Within r2SCAN meta-GGA, the (10-1) surface of La2IrGe (space group P21/m) is found to have an E_ads of CH3 (r2SCAN) of -0.03 eV.